Computed values

Ge2Sb2Te5(010) slab (space group Cm), film thickness 12.0 Å / PW91 / IP: 4.54 eV
BN (space group P-6m2), atomically thin sheet, thickness of 3 layers / PW91 / IP: 5.82 eV